DFT (PBEsol) gives Cl diffusion along the coincidence interface of Mo(110) with bcc Ta(110) (matched at 9:8 surface cells, rotated by 19.5°, Ta strained by 1.1% and 1.1%) (remark: the same calculation in r2SCAN missed its lab check; an idealized interface; metastable, as the host can rebuild around the defect; the defect probably lies lower away from the interface; an atom of the conductor has entered the other material) an Em(Cl_i) along [1̄11], interstitial or interstitialcy of 0.61 eV and an Em(Cl_i) along [11̄2], interstitial or interstitialcy of 0.61 eV.